{"compound": "tetragonal Ba2TiVO6(101)", "space_group": "I4_1/amd", "method": "r2SCAN", "remark": "may be polar", "surface energy per unit area [J/m²]": 0.88}
{"compound": "orthorhombic Co2Pd16Ge9", "space_group": "Amm2", "method": "r2SCAN", "calculated bandgap energy [eV]": 0.00}
{"compound": "rhombohedral PbY2ZrO6", "space_group": "R3", "method": "r2SCAN", "cell volume per atom [A^3/atom]": 14.9}
{"compound": "tetragonal CrS2", "space_group": "I-42d", "method": "r2SCAN+rVV10", "bulk modulus [GPa]": 22}
{"compound": "rhombohedral LiAsF6", "space_group": "R-3", "method": "the RPA on formation and cohesion (on r2SCAN's orbitals)", "ACFDT-RPA formation energy [eV per atom]": -2.56, "E_coh (RPA) [eV per atom]": 3.64}
{"compound": "B5C2N5", "space_group": "P3m1", "system": "compare: mixture", "method": "LDA", "LDA equilibrium volume [A^3/atom]": 5.72, "E_form calculated within the LDA [eV per atom]": -1.231}
{"compound": "Bi2UO6", "space_group": "P21/c", "system": "(111) surface", "method": "r2SCAN", "remark": "perhaps lowered by a distortion", "surface energy per unit area [J/m²]": 0.67}
{"compound": "orthorhombic Co2Pt8Be7Ga3", "space_group": "Pmmm", "method": "PBEsol", "fully quasi-harmonic average linear thermal expansivity at room temperature using the PBEsol functional [10⁻⁶/K]": 10.7, "proportion of the positive thermal expansion contribution cancelled by negative-Grüneisen phonons at room temperature in PBEsol [%]": 1, "lowest principal value of the thermal expansion tensor at room temperature from PBEsol [10⁻⁶/K]": 5.4, "largest principal CTE at room temperature from PBEsol [10⁻⁶/K]": 18.6}
{"compound": "Fe2In2Th4GePO10", "space_group": "P4mm", "method": "r2SCANh", "ΔHf [eV per atom]": -2.79}
{"compound": "orthorhombic CuCr3TeS4", "space_group": "Pna2_1", "method": "r2SCAN", "remark": "the magnetic order is undecided", "largest site-resolved magnetic moment [μ_B]": 2.88, "μ_0M_s [T]": 0.42, "energy change from FM to the most stable non-FM ordering [meV per magnetic atom]": -3}
{"compound": "LiLa3HfTiO9", "space_group": "P1", "system": "(11-4) surface", "method": "r2SCAN", "surface energy per unit area [J/m²]": 1.18}
{"compound": "hexagonal Fe3Ni2Si3", "space_group": "P6_3/mcm", "system": "double counting: fixed, bands: r2scan, kelvin: 600", "method": "r2SCAN+DMFT at 600 K with a fixed double counting", "smaller of the magnetic-ion shares of the valence and conduction band edge states in DMFT, taken as 0 when no gap exists or a wide band sets it [%]": 0.00}